Task: estimate the optB86b-vdW result for parallel bilayer PbCl2 (CdI2 prototype) in the eclipsed AA stacking AbC AbC (site order: bottom to top, uppercase = anion) (remark: not checked against measurements).
Answer: interlayer spacing d (between the facing atomic planes) 2.713 Å, in-plane rigid-layer mode frequency 16.6 1/cm and rigid-layer breathing mode frequency 25.4 1/cm

Task: estimate the r2SCAN+rVV10 result for a gain peak (mostly the free N-H stretch of hydrogen-bonded NH2 bonded to Hf and Si) in the infrared difference spectrum (after less before, reacting groups only, field normal to the surface, 20 cm-1 line width) of the step N-HfCl2(NH2)* + NH3 → N-HfCl(NH2)2* + HCl (earlier: HfCl4 binds at N-H and loses Cl as HCl, then NH3 replaces the grafted group's Cl with NH2, releasing HCl) on β-Si3N4(0001) with 6.0 NH2 and 6.0 NH per nm² (1.5 nm² cell) (remark: not checked against measurements; the product may have lower forms).
Answer: infrared intensity per cell of a single line as high as the gain peak 4.8 km/mol